At the r2SCAN+SOC level, Li3TbBi2 (P-3m1) (remark: The undoped crystal's own electrons and holes change the coefficient by 10 μV/K or more up to 10²⁰ per cm³ at 300 K, up to 10²⁰ at 600 K and up to 10²⁰ at 900 K, and the second set's often at heavier doping and lower temperature too. Those values, of which some even have their sign reversed, hang on the overlap, and on giving electrons and holes the same relaxation time. r2SCAN can close a real gap. In the DFT code and without spin-orbit coupling, HSE06 gives these bands a gap of 0.02 eV) shows a 300 K thermoelectric power (TEP) without doping of -17 μV K⁻¹, a 600 K thermoelectric power (TEP) without doping of -24 μV K⁻¹ and a 900 K thermoelectric power (TEP) without doping of -25 μV K⁻¹.
According to HSE06+SOC, cubic lanthanum trihydride has a 300 K thermoelectric power (TEP) without doping of 48 μV K⁻¹, a 600 K thermoelectric power (TEP) without doping of 17 μV K⁻¹ and a 900 K thermoelectric power (TEP) without doping of -5 μV K⁻¹.
At the HSE06+SOC level, tetragonal Ba₂Ca₂P₂O (I4/mmm) shows a 600 K thermoelectric power (TEP) without doping of -177 μV K⁻¹ and a 900 K thermoelectric power (TEP) without doping of -175 μV K⁻¹.
At the HSE06+SOC level, orthorhombic SrNb₈O₁₄ (Pbam) shows a 600 K thermoelectric power (TEP) without doping of -576 μV K⁻¹ and a 900 K thermoelectric power (TEP) without doping of -426 μV K⁻¹.
At the r2SCAN+SOC level, monoclinic HgCdSe₂ (Cm) (remark: The undoped crystal's own electrons and holes change the coefficient by 10 μV/K or more up to 10¹⁹ per cm³ at 300 K, up to 10¹⁹ at 600 K and up to 10²⁰ at 900 K, and the second set's often at heavier doping and lower temperature too. Those values, of which some even have their sign reversed, hang on the gap, and on giving electrons and holes the same relaxation time. r2SCAN usually makes a gap too narrow. HSE06 gives these bands a gap of 0.54 eV) shows a thermoelectric power of the undoped crystal along its lowest-resistivity direction at room temperature of -128 μV K⁻¹, a thermoelectric power of the undoped crystal along its lowest-resistivity direction at 600 K of -95 μV K⁻¹, a thermoelectric power of the undoped crystal along its lowest-resistivity direction at 900 K of -81 μV K⁻¹, a thermopower S at room temperature (undoped, direction of second-highest electrical conductivity) of -131 μV K⁻¹, a thermopower S at 600 K (undoped, direction of second-highest electrical conductivity) of -98 μV K⁻¹ and a thermopower S at 900 K (undoped, direction of second-highest electrical conductivity) of -86 μV K⁻¹.
At the r2SCAN+SOC level, monoclinic Ag₂BiScSe₄ (P2/m) (remark: The undoped crystal's own electrons and holes change the coefficient by 10 μV/K or more up to 10¹⁸ per cm³ at 600 K and up to 10¹⁹ at 900 K, and the second set's often at heavier doping and lower temperature too. Those values hang on the gap, and on giving electrons and holes the same relaxation time. r2SCAN usually makes a gap too narrow. HSE06 gives these bands a gap of 0.70 eV) shows a 300 K undoped thermopower along the axis of third-highest σ of -303 μV K⁻¹, a 600 K undoped thermopower along the axis of third-highest σ of -158 μV K⁻¹ and a 900 K undoped thermopower along the axis of third-highest σ of -40 μV K⁻¹.
According to HSE06+SOC, In2SnTe4 (I-4) has a 600 K thermoelectric power (TEP) without doping of -79 μV K⁻¹ and a 900 K thermoelectric power (TEP) without doping of -56 μV K⁻¹.
At the r2SCAN+SOC level, orthorhombic Sr₈Cu₃In₄N₅ (Immm) (remark: The undoped crystal's own electrons and holes change the coefficient by 10 μV/K or more up to 10²⁰ per cm³ at 300 K, up to 10²⁰ at 600 K and up to 10²¹ at 900 K, and the second set's often at heavier doping and lower temperature too. Those values, of which some even have their sign reversed, hang on the overlap, and on giving electrons and holes the same relaxation time. r2SCAN can close a real gap) shows a 300 K thermoelectric power (TEP) without doping of -8 μV K⁻¹, a 600 K thermoelectric power (TEP) without doping of -2 μV K⁻¹ and a 900 K thermoelectric power (TEP) without doping of 9 μV K⁻¹.
At the HSE06+SOC level, hexagonal CrN₂ (chromium dinitride) (P6̄m2) shows a 300 K thermoelectric power (TEP) without doping of 146 μV K⁻¹, a 600 K thermoelectric power (TEP) without doping of 82 μV K⁻¹ and a 900 K thermoelectric power (TEP) without doping of 61 μV K⁻¹.
According to r2SCAN+SOC, hexagonal Li₂Pd (P6/mmm) (remark: The undoped crystal's own electrons and holes change the coefficient by 10 μV/K or more up to 10²¹ per cm³ at 300 K, up to 10²¹ at 600 K and up to 10²¹ at 900 K, and the second set's often at heavier doping and lower temperature too. Those values, of which some even have their sign reversed, hang on the overlap, and on giving electrons and holes the same relaxation time. HSE06 gives these bands no gap) has an undoped thermopower at room temperature with ∇T along a of -7 μV K⁻¹, an undoped thermopower at 600 K with ∇T along a of -15 μV K⁻¹, an undoped thermopower at 900 K with ∇T along a of -22 μV K⁻¹, an undoped thermopower at room temperature with ∇T along c of -1 μV K⁻¹, an undoped thermopower at 600 K with ∇T along c of -2 μV K⁻¹ and an undoped thermopower at 900 K with ∇T along c of -3 μV K⁻¹.
According to r2SCAN+SOC, monoclinic Cu₂ZnSiTeS₃ (Cm) (remark: The undoped crystal's own electrons and holes change the coefficient by 10 μV/K or more up to 10¹⁸ per cm³ at 900 K, and the second set's often at heavier doping and lower temperature too. Those values hang on the gap, and on giving electrons and holes the same relaxation time. r2SCAN usually makes a gap too narrow. HSE06 gives these bands a gap of 1.84 eV) has a 600 K thermoelectric power (TEP) without doping of -525 μV K⁻¹ and a 900 K thermoelectric power (TEP) without doping of -366 μV K⁻¹.
According to r2SCAN+SOC, tetragonal Cu₂InGaSe₄ (I4̄) (remark: The undoped crystal's own electrons and holes change the coefficient by 10 μV/K or more up to 10¹⁹ per cm³ at 600 K and up to 10²⁰ at 900 K, and the second set's often at heavier doping and lower temperature too. Those values, of which some even have their sign reversed, hang on the gap, and on giving electrons and holes the same relaxation time. r2SCAN usually makes a gap too narrow. HSE06 gives these bands a gap of 1.03 eV) has an undoped thermopower at room temperature with ∇T along a of -388 μV K⁻¹, an undoped thermopower at 600 K with ∇T along a of -186 μV K⁻¹, an undoped thermopower at 900 K with ∇T along a of -127 μV K⁻¹, an undoped thermopower at room temperature with ∇T along c of -370 μV K⁻¹, an undoped thermopower at 600 K with ∇T along c of -174 μV K⁻¹ and an undoped thermopower at 900 K with ∇T along c of -114 μV K⁻¹.